DFT results

With r2SCAN-D4//ωB97X-D3(BJ), we obtain for the gas-phase reaction HfCpCl3 + Si(OH)(OSiH3)3 → Hf(OSi(OSiH3)3)CpCl2 + HCl (second reactant: a molecular model of a lone silanol; surface modeled: silica) (remark: not checked against measurements; the saddle lies below the separated products) a ΔH‡ (298 K, singlet path, vs. separated reactants) of -11.7 kJ mol⁻¹. With PBE0-D3(BJ) on r2SCAN+rVV10 geometries, we obtain for the reaction Si-C + NH3 → Si-NH2 + H-C of one molecule with one Si-C bond in amorphous SiBCN with 8% H (modelled as Si28B24N54C8H10) (at one 1.81 Å bond picked as typical, with the attacked Si bonded to 2 N and 2 C, and the leaving C to 2 B and 2 Si at angles of 81°, 104° and 132° to the bond) (remark: barely checked against measurements; the glass is a bond-switching model; other bonds change too; this glass's gap and easiest reactions may be those of defects; probably about 0.2 eV too low, to judge by coupled cluster on molecules; the attacked bond doesn't fully break) a saddle-point energy (isolated molecule + pristine glass taken as zero) of 3.04 eV and a barrier to reaction from the molecule's energetically most favourable state beside the bond of 3.75 eV. With rev-vdW-DF2, we obtain for surface decomposition of MoOI* to MoI* + O* on the Si termination of Mo₃Si(110) a Mo-O bond length in the transition state (breaking bond) of 2.43 Å, an absolute value of the transition-state imaginary frequency, frozen slab of 38 cm^-1, a Q_ads^TS (Bader, net) of -1.19 e and a zero-point energy contribution to the forward activation barrier of -0.02 eV. With B2GP-PLYP-D3(BJ)//ωB97X-D3(BJ), we obtain for the formation of the PH₃⁺/HfCl₄⁻ ion pair in electron collisions with free HfCl₄(PH₃) molecules (remark: not checked against measurements) a thermodynamic threshold energy at 0 K of 9.13 eV.